At the hybrid DFT (HSE06) level, Sn₂CdMgPb₂Se₆ (C2, No. 5) shows a calculated Eg of 0.67 eV.
According to hybrid DFT (HSE06), BiSr₂SbO₂S₃ (Cm, No. 8) has an enthalpy of mixing ΔH_mix from the C2/m end members Sr₂Sb₂O₂S₃ and Sr₂Bi₂O₂S₃ of -0.060 meV/atom.
At the optB88-vdW level, zirconium substituting for tin in SnAu₅ (R32, No. 155) (1 out of 4) shows a density of states within about 0.4 eV of the Fermi energy of 0.337 states/eV per atom.
At the DFT (r2SCAN) level, Bi₃Sb₂Se₂ (P1̄, No. 2) shows a density of states within about 0.4 eV of the Fermi energy of 0.299 states/eV per atom.
At the MEAM (force field) level, L12 Pd₃V (remark: without LO-TO splitting) shows an ω_max(Γ) of 256 cm^-1.
According to N12, Bi₃ScSb₂Te₉ (P3m1, No. 156) has a calculated maximum gap around the Fermi energy of 0.412 eV and a calculated ε(lowest unoccupied) − ε(highest occupied) of 0.412 eV.
At the hybrid DFT (HSE06) level, the (112̄0) surface plane of Ni₂Co₃Fe (P3m1, No. 156) (6.1 Å thick film) (remark: doubtful: it includes the strain energy of another functional's geometry) shows a γ_surf of 1.80 J m-2.
At the hybrid DFT (HSE06) level, CdMgS₂ (Pna2₁, No. 33) shows a heat of formation of -1.15 eV atom⁻¹.